Sr2Pt4Sn3Bi (P-4m2, #115); DFT-r2SCAN; volume per atom 23.9 Å3/atom